DFT results

crystal & space group & case & functional & remark & result \\
\hline
elemental silicon-I & - & complex formed by the Cr interstitial and a substitutional Au impurity, spin state with total moment 2 μB for defect charge +1 and 3 μB for defect charge 0 & DD-r²SCAN & may be a broken-symmetry spin state; from an extrapolated curve; such barriers missed their lab check, and real ones can be far lower & classical electron capture barrier at charge +1 from the configuration coordinate diagram 2.03 eV \\
hexagonal lanthanum sesquioxide & - & substitutional Sn on the La site, spin state with total moment 1 μB for defect charge -2 and 0 μB for defect charge -3 & HISS & one charge is never the lowest (negative U); the same atoms are lower as another defect; such barriers missed their lab check, and real ones can be far lower & classical electron capture barrier at charge -2 from the configuration coordinate diagram 0.00 eV; Eb (Marcus), electron capture, q = -2 0.00 eV \\
bixbyite diindium trioxide & Ia-3, No. 206 & substitutional Ca on the In site, at the In site with 6 O neighbors (average distance 2.18 Å), spin moment 1 μB in the 0 charge state and 0 μB in the -1 charge state & HISS & the same atoms are lower as another defect; such barriers missed their lab check, and real ones can be far lower & classical electron capture barrier at charge 0 from the configuration coordinate diagram 0.16 eV \\
beta-Ga2O3 & C2/m & F on O's site next to a vacancy of Ga, on the Ga site with 4 O neighbours at a mean 1.84 Å and the O site with 3 Ga neighbours at a mean 1.91 Å, net spin 1 μB at charge -1 and 0 μB at charge -2, in a metastable form at charge -2 & r2SCAN & the host also self-traps holes; from an extrapolated curve; such barriers missed their lab check, and real ones can be far lower & classical barrier to hole trapping by the defect in charge state -2, from configuration-coordinate curves 0.12 eV \\
monoclinic hafnium(IV) oxide & - & complex formed by the H interstitial and substitutional In on the Hf site, net magnetization 1 μB (q = -1), 0 μB (q = -2), metastable geometry for q = -1 & DD-r²SCAN & one charge is never the lowest (negative U); the pair isn't bound at some charges; such barriers missed their lab check, and real ones can be far lower & classical electron capture barrier at charge -1 from the configuration coordinate diagram 0.12 eV; Eb (Marcus), electron capture, q = -1 0.17 eV \\